We ran LAK on r2SCAN geometries on an O atom (bonded to 1 Ga and 3 Zn at 1.88 to 2.33 Å) in amorphous indium gallium zinc oxide with an atomic ratio of In:Ga:Zn = 1:1:4 (sample 1, generated by quenching, no defect introduced) (remark: such values missed their lab check; a learned potential made the glass) and found that its C_Q (e²qQ/h) of ¹⁷O is 2.54 MHz.

When Al on N's site (2.6 Å into the amorphous HfO2 from the electrode's outer plane; nearest its centre are Al at 0.0 Å, O at 1.8 Å and O at 1.9 Å) in a stack of TiN(001)/a-HfO$_{2}$/TiN(001) stack is calculated with PBEsol on r2SCAN geometries (remark: atoms' shifts narrowly missed their lab check; one small model of the interface; the stack has a lower, rebuilt form; includes a wider rearrangement of the stack; atoms move off their sites), the defect-induced initial-state O 1s CLS of a single atom at 1.8 Å from the centre of the defect is 0.98 eV, the initial-state O 1s binding-energy shift caused by the defect (one atom 1.9 Å from the defect's centre, the 4th highest in value of 4 sorts there) is 0.51 eV, the initial-state O 1s core-electron binding energy shift (ΔCEBE) induced by the defect on one atom lying 1.9 Å from its centre, the 3rd of 4 classes at that radius from highest to lowest value is 0.63 eV, the defect-induced O 1s core-level binding energy shift (initial-state approximation, single atom at 1.9 Å from the defect centre, 2nd highest in value of 4 groups there) is 0.94 eV, the initial-state O 1s core-level shift (CLS) in binding energy due to the defect for a single atom at 1.9 Å from its centre (highest in value of 4 inequivalent sites there) is 1.04 eV and the defect-induced initial-state Hf 4f CLS of a single atom at 2.8 Å from the centre of the defect is 0.27 eV.

We ran r2SCAN+rVV10 on a B atom (in BH; bonded to H, and to 3 Ir of the surface) of reacted BH3 (split into BH (on Ir) and 2 × H (on Ir)) on bare Ir(111) surface (coverage = 0.98/nm2) (remark: other products may be lower) and found that its boron–hydrogen bond length is 1.19 angstrom, its distance from B to the nearest surface Ir atom is 2.10 angstrom, its longest adsorbate–surface B–Ir bond is 2.14 angstrom and its height relative to the topmost heavy atom of the surface before adsorption is 1.5 angstrom.

When Br-doped β-Ga$_{2}$O$_{3}$ (C2/m, 2.78% of O sites substituted, 1.6×10²¹ cm⁻³) (periodic array of neutral dopants, site beside 3 Ga (1 of them tetrahedral), at the undoped r2SCAN lattice, no spin-orbit coupling) is calculated with TASK on r2SCAN geometries (remark: not checked against measurements; forms that distort the whole host were lower), the Ω$_{cell}$ × rms electron–dopant matrix element M$_{kk}$′ for k and k′ 0.67 Å⁻¹ apart at 1.21 eV from the band edge is 69 eV Å³.

We ran r2SCAN+rVV10 on polar o-phase HfO$_{2}$ with Ce replacing 6.25% of the cations plane by plane, in adjacent cation planes normal to its b axis (Hf$_{30}$Ce$_{2}$O$_{64}$ supercell, cell shape and volume relaxed to zero stress) and found that its average Born effective charge of Ce is 5.45 e, its average Born effective charge of Hf is 5.24 e and its average Born effective charge of O is -2.63 e.

When La-doped monoclinic Hf$_{0.5}$Zr$_{0.5}$O$_{2}$ (P21/c) with La on 6.25% of cation sites and charge-compensating vacancies on 1.56% of O sites (Hf$_{15}$Zr$_{15}$La$_{2}$O$_{63}$ SQS supercell, one configuration, matched to the polar phase's (001) plane at 0% biaxial strain, own lowest-energy orientation) is calculated with PBEsol (remark: not checked against measurements), the calculated E$_{g}$ (counting any defect levels) is 3.5 eV.

When an additional O atom in a-TiSi (energetically most favourable site in one cell, with titanium neighbours 1.92, 1.97, 2.04 and 2.05 Å away, ZPVE omitted) is calculated with PBEsol on rescaled r2SCAN geometries (remark: not checked against measurements; a most stable site has a host atom moved to another place, and a lower one may have been missed; a learned potential made the glass), the solution energy per atom at the most stable site relative to triplet O$_{2}$ gas is -3.91 eV.

When the point defect Ni$_{Ga}$ in GaN (1×10^20 uncharged defects per cm³, each with 3 unpaired electrons, mean over directions) is calculated with PBEsol (partly with r2SCAN force constants) + T-matrix and Boltzmann transport (remark: the same calculation in r2SCAN missed its lab check; leaves out scattering by the defect's spin or reorientation), the relative reduction in κ$_{ph}$ (300 K) is 13 % and the defect contribution to the thermal resistivity at room temperature is 0.67 m K/kW.

We ran rev-vdW-DF2 on Al adatom layer on the (111) face of copper (periodic surface cell of 0.9 square nanometres) and found that its work function for an areal density of 1.1 adsorbates per nm² is 4.66 eV, its layer-averaged Bader charge of the adsorbates at a surface density of 1.1 nm⁻² is 0.80 e, its work function for an areal density of 13.3 adsorbates per nm² is 4.49 eV, its layer-averaged Bader charge of the adsorbates at a surface density of 13.3 nm⁻² is 0.37 e, its work function for an areal density of 15.5 adsorbates per nm² is 4.29 eV and its work function for an areal density of 17.7 adsorbates per nm² is 4.07 eV.

When the electron-attachment-induced fragmentation of vapor-phase GeF$_{4}$ into GeF$_{3}$⁻ and neutral F is calculated with r2SCAN-D4//ωB97X-D3(BJ) (remark: not checked against measurements), the 0 K thermochemical threshold energy is 1.55 eV.

When an In atom (bonded to 6 O; 2.60 Å from the defect) at an O vacancy (charge +2; the missing O was bonded to 3 In and 1 Zn; nearest metals Zn at 1.9 Å, In at 2.3 Å, In at 2.6 Å, In at 2.7 Å and In at 3.2 Å) in amorphous In-Zn oxide (In:Zn = 2:1) is calculated with r2SCAN (remark: not checked against measurements; a learned potential made the glass; without the cell's charged background, about 0.2 eV higher per unit of positive charge; with the core hole its sign may differ), the initial-state In 1s core-level binding energy shift relative to the In average in the defect-free film is -0.11 eV and the ΔE$_{B}$(In 1s, initial state) with respect to the same site in the defect-free cell is -0.08 eV.

We ran scalar-relativistic r2SCAN on an isolated pair of neutral Ca and Sc atoms (lowest electronic state found, classical scattering by the repulsive part of the potential, Sc striking Ca at rest, by laboratory energy) (remark: not checked against measurements) and found that its elastic stopping cross section at 212 eV is 368 eV Å², its elastic stopping cross section at 637 eV is 625 eV Å², its elastic stopping cross section at 2122 eV is 1020 eV Å² and its elastic stopping cross section at 6365 eV is 1380 eV Å².

We ran r2SCAN on an O atom (bonded to 2 In and 1 Ga; 3.26 Å from the defect) at an O vacancy (charge +2; the missing O was bonded to 2 In, 1 Ga and 1 Zn; nearest metals Ga at 2.0 Å, Zn at 2.0 Å, In at 2.2 Å, In at 2.7 Å and In at 2.8 Å) in low-density amorphous structure of InGaZnO$_{4}$ at 5.53 grams per cubic centimetre (remark: such values missed their lab check; a learned potential made the glass) and found that its C_Q (e²qQ/h) of ¹⁷O is 4.83 MHz and its quadrupole asymmetry parameter η is 0.39.

When the point defect Cu$_{i}$ in α-quartz SiO$_{2}$ is calculated with HSE06 (remark: a lower state may be missing; less sure for a partly filled d or f shell; the host's gap may be too narrow; this method missed its lab check), the (2+/+) defect level above the top of the valence band is 1.46 eV, the (2+/+) defect level below the bottom of the conduction band is 6.36 eV, the (+/−) defect level above the top of the valence band is 6.16 eV and the (+/−) defect level below the bottom of the conduction band is 1.66 eV.

We ran B3LYP-D4/C-PCM on the first intermediate in the aqueous cleavage of the Si-N bond of Si(NH2)2-NH in the ring Si(NH2)2NH(SiH2NH) (a cluster model of silicon nitride) by water (helped by H3PO4) (3 further explicit waters, etchant at 1 mol/L, associative path; at this point: adduct) and found that its d(Si–N) for the bond to the leaving group is 1.865 angstrom, its Si–O distance to the incoming group is 1.708 angstrom and its ∠(new bond, bond to LG) is 97 degrees.

We ran harmonic transition-state theory on RPBE//rev-vdW-DF2 on the reaction Mo((CH3)3CN)* → Mo(CH3C(CH2)(CH3)N)* + H* on Mo/Si-terminated tetragonal MoSi2(110) (remark: the barrier may be too low, as DFT didn't follow the whole path) and found that its log10 of the forward rate constant in s⁻¹ at 200 °C is -0.3, its log10 of the forward rate constant in s⁻¹ at 300 °C is 1.9, its log10 of the forward rate constant in s⁻¹ at 400 °C is 3.5 and its log₁₀(k_−1/s⁻¹), reverse step, per site with θ = 1 for each reacting adsorbate, T = 300 °C is 7.8.

We ran HSE06 (relaxed in HSE06) on O-site N in amorphous In-Zn mixed oxide ([In]:[Zn] = 1:2) (at an O site with original Zn–O bonds of 1.95 and 2.03 Å and In–O bonds of 2.12 and 2.51 Å) (remark: a learned potential made the glass; not checked against measurements, and a related check on crystals missed; one site in one model) and found that its reaction energy E$_{r}$ for occupying the vacant O site from ½N$_{2}$ (charge state going from 0 to -1, electron chemical potential at the CBM, negative if downhill) is 1.21 eV and its reaction energy E$_{r}$ for occupying the vacant O site from ½N$_{2}$ (charge state going from +2 to -1, electron chemical potential at the CBM, negative if downhill) is 1.50 eV.

When an unsaturated bond on a Si atom bonded to three other Si atoms, close to the interface of Al$_{2}$O$_{3}$ on Si(001) (0.9 Å into the Si from interface 1, the upper (001) face of Si against Al2O3, total charge 0, reaction: Si• + HF → Si-F + H) is calculated with r2SCAN (remark: one path at one site in one model; the released atom ends up bonded, not free; not checked against measurements), the E$_{FS}$ − E(DB⁰) − E(HF, gas) is -0.30 eV and the reaction energy from isolated reactants to isolated products is 0.60 eV.

When an O atom (bonded to 4 In; 3.65 Å from the defect) at interstitial H (charge +1; as a hydroxyl; nearest metals Zn at 2.5 Å, In at 2.7 Å, In at 2.8 Å, In at 3.2 Å and In at 3.2 Å) in amorphous indium gallium zinc oxide with an atomic ratio of In:Ga:Zn = 2:1:1 is calculated with r2SCAN (remark: not checked against measurements; a learned potential made the glass; without the cell's charged background, about 0.2 eV higher per unit of positive charge; with the core hole its sign may differ), the initial-state O 1s core-level binding energy shift relative to the O average in the defect-free film is 0.35 eV and the ΔE$_{B}$(O 1s, initial state) with respect to the same site in the defect-free cell is 0.31 eV.

When the etch step (*Si)2(*SiH)Si(NH2) + H2O(g) + H2O(g) → (*Si)(*SiH)Si(NH2)(OH) + *SiH + H2O(g) (H2O breaking the Si-Si back bond, with a second H2O as the proton's relay) on slab of Si(100)-(2×1) with one NH$_{2}$ and one H bonded to every dimer, NH$_{2}$ lining one side of the row and H the other (lateral cell size: 1.18 nm²) is calculated with HSE06-D3(BJ)//r2SCAN+rVV10 (remark: r2SCAN+rVV10 missed its lab check on barriers), the energy barrier from the adsorbed reactants to the transition state is 1.95 eV, the energy of the transition state with respect to the infinitely separated reactants is 0.85 eV and the E(TS) − E(adsorbed products) is 1.54 eV.

When B$_{C}$-B$_{Si}$ in 3C-SiC (F-43m) (lowest-energy structure taken separately for each charge) is calculated with DD-r2SCAN (remark: not checked against measurements), the relaxation volume (charge state +1, electron reservoir at the VBM) is -0.4 Å^3, the relaxation volume in charge state +1 with the Fermi level at the conduction band minimum is -0.7 Å^3, the min. slope of formation energy vs. (001) biaxial tensile strain across orientational variants of the defect, q = +1, E$_{F}$ = VBM is -21 meV/%, the upper bound over defect orientations of the formation energy change per unit tensile biaxial strain in the (001) plane, charge +1, Fermi level at VBM is 22 meV/%, the strain derivative of the defect formation energy for uniaxial stress along [110] (tensile strain positive), charge state +1, E$_{F}$ at the VBM, minimum over defect orientations is -33 meV/% and the max. dE_f/dε over orientations (uniaxial stress ∥ [110], tensile ε > 0, q = +1, E$_{F}$ = E$_{VBM}$) is 30 meV/%.

When the reaction butanal → C4H7O* + H* (as an enolate) on a-MoO$_{3}$ with 4.1 OH/nm² (Mo native oxide model) (1.46 nm² periodic slab model) is calculated with optB88-vdW//r2SCAN+rVV10 (remark: r2SCAN+rVV10 missed its lab check on barriers; one patch of a glass that a learned potential made), the E$_{a}$ from the adsorbed state is 1.36 eV and the energy of the transition state with respect to the separated reactants is 0.20 eV.

When CH$_{3}$C(CH)OH* → CH$_{2}$C(CH)OH* + H* on Ni(111) is calculated with RPBE//rev-vdW-DF2 (remark: not checked against measurements), the reaction energy relative to isolated adsorbed species, without coadsorbate interactions is 0.23 eV.

We ran DLPNO-CCSD(T)/CBS//B3LYP-D4 plus ωB97M-V/SMD solvation on the H$_{3}$PO$_{4}$-assisted Si(OH)$_{3}$-NH$_{2}$ + H2O reaction (aqueous Si–N cleavage, silicon nitride cluster model) (with 3 extra explicit water molecules and 1 M etchant, via an associative route) (remark: this method missed its lab check; ωB97M-V's Si-N barriers are far below those from measured etch rates) and found that its Gibbs free energy of activation ΔG‡ at 25 °C for the greatest climb from the reactants or any previously reached minimum (whether or not on the path) is 52.8 kJ mol⁻¹ and its per-bond log10 TST rate (rate in s⁻¹) for 1 M etchant at T = 25 °C is 3.5.